DFT results

Calculations on the gas-phase dissociation IrMe2⁻ → IrMe + CH3⁻ with ωB97M-V//ωB97X-D3(BJ) (remark: not checked against measurements; a ground state's spin is unsure) yield a dissociation energy at 0 K of 3.41 eV.
Calculations on the band of the symmetric Ge-H stretch of GeH3 bonded to Ge (one mode per cell) at the reacting site after the step GeH4(g) → GeH3* + H* (at neighbouring atoms of two dimers in one row (bare Si and bare Ge)) on clean Si(001)-(2×1) surface (cell area 2.4 nm²) with rev-vdW-DF2 (remark: the product may have lower forms) yield a mean length of the stretching bonds of 1.541 Å.
With r2SCAN + Boltzmann transport with a constant mean free path, we obtain for hexagonal Hf1 Mo1 P1 (P6̄2m, hexagonal) (relaxed using the r2SCAN functional) (remark: not checked against measurements) a transverse orbital magnetoresistance Δρ/ρ (averaged over three axes, with field times mean free path at 100 T nm) of 3.1 %, a transverse orbital magnetoresistance Δρ/ρ (averaged over three axes, with field times mean free path at 1000 T nm) of 72 %, a longitudinal orbital magnetoresistance Δρ/ρ (averaged over three axes, with field times mean free path at 100 T nm) of 1.9 % and a longitudinal orbital magnetoresistance Δρ/ρ (averaged over three axes, with field times mean free path at 1000 T nm) of 35 %.
Calculations on an argon interstitial defect in cubic TiN (titanium nitride) (Fm3̄m, cubic) (energetically most favorable site, chemical potential taken from gaseous Ar) with PBEsol on rescaled r2SCAN geometries (remark: not checked against measurements; the small cell strains the interstitial, raising its energy) yield a solution energy (without zero-point energy) of 14.17 eV and a solution energy (with zero-point energy from r2SCAN) of 14.22 eV.
With RPBE, we obtain for cluster of 6 Al atoms on Mo(110) (before reaction with the surface) (remark: the same calculation in r2SCAN+rVV10 missed its lab check) an energy of the heaped or upright form less the flat-lying form of 0.92 eV.
Calculations on a C atom (bonded to H, N and C) of intact adsorbed pyridine on W(110) (clean surface) (at a coverage of 0.88/nm²) with r2SCAN+rVV10 yield a bond length C-H of 1.09 Å, a bond length C-N of 1.38 Å, a bond length C-C of 1.45 Å and a height above the adsorbate-free surface's top heavy atom of 2.2 Å.
Calculations on an O atom (of a hydroxyl; neighbours Zn at 1.93 Å (which has 4 O), Zn at 2.06 Å (3 O), In at 2.34 Å (6 O); H at 0.983 Å; 0.98 Å from the defect) at interstitial H (charge -1; as a hydroxyl; nearest metals Zn at 2.2 Å, Zn at 2.4 Å, Zn at 2.4 Å, In at 2.6 Å and Zn at 2.7 Å) in amorphous In-Zn oxide (In:Zn = 1:3) with r²SCAN (remark: not checked against measurements; a learned potential made the glass; it may ionize in a larger cell; metals trap two of the electrons, and in HSE06 such forms are almost never as stable as charge +1; includes a lasting rearrangement of the glass; without the cell's charged background, about 0.2 eV higher per unit of positive charge; with the core hole its sign may differ) yield an initial-state O 1s binding-energy shift (relative to its element's mean in the defect-free film) of 1.01 eV and an initial-state O 1s binding-energy shift (relative to the same atom without the defect) of 1.02 eV.
With HSE06, we obtain for a vacancy of La in hexagonal La2O3 (P-3m1) (charge -2, spin 1/2, about Cs symmetry, nucleus: O with 4 La at 2.36 to 2.53 Å, 2.98 Å from the atom with the most spin) (remark: this charge is never the stable one; the state is in doubt) a principal ¹⁷O hyperfine value (smallest in size) of 1.05 MHz, a principal ¹⁷O hyperfine value (middle in size) of 1.17 MHz, a principal ¹⁷O hyperfine value (largest in size) of -13.6 MHz and a core-polarization part of the isotropic ¹⁷O hyperfine coupling of 4.10 MHz.